First-principles data

| compound | symmetry | theory | shortest Y–neighbor distance in the first coordination shell [Å] | longest Y–X distance (X = first-shell neighbor) [Å] |
|---|---|---|---|---|
| Pd3Pt6ScY2 | C2/m | DFT-r2SCAN | 2.855 | 2.909 |